DFT results

trigonal Sn2BO3Cl [P321] by LAK → directional harmonic mean hole mass ⟨1/m_h*⟩⁻¹ 1.132 m_0
orthorhombic RhPt2ZnO6 [Cmmm], Cl-for-O substitution (ClO) (4-fold site), 1 of 18 replaced by DFT-r2SCAN → density of electronic states g(E) within roughly 0.4 eV on either side of the Fermi level 0.221 states/eV per atom, total magnetic moment per cell 0.035 μB, highest spin moment of any atom 0.233 μB
trigonal La3Pt9AlB2 [P-3m1], Lu-for-La substitution (LuLa) (6-fold site), 1 of 6 replaced by DFT-r2SCAN → energy of substitution 0.3 eV
ScAlGe [P4/nmm] by DFT-PBEsol → theoretical band gap 0.0 eV
CaAg4P2 [P42/mnm], (001) surface, 10.2 Å film by v2-sregTM → E_vac − E_F 4.5 eV
body-centered cubic V, substitutional Lu impurity (Lu_{V}), 1 of 32 replaced by DFT-HSE06 → energy of substitution 1.9 eV
rhombohedral AsP3 [R3m], Se-for-As substitution (SeAs), 1 of 16 replaced by DFT (LDA) → density of electronic states g(E) within roughly 0.4 eV on either side of the Fermi level 0.239 states/eV per atom
(110) tetragonal Ti2MoCu surface [P4/mmm], 4.5 Å thick layer by DFT-PBEsol → surface energy per unit area 2.2 J m⁻²